| compound | space group | system | method | result |
|---|---|---|---|---|
| Ge2TeSe | R-3m | neutral Te vacancy | r²SCAN | total magnetic moment change ΔM upon vacancy formation 0.00 μB |
| Y4CN | R-3m | - | r²SCAN | largest atom-resolved magnetic moment 0.11 μB; saturation magnetization 0.07 T; absolute spin polarisation at the Fermi level 24 % |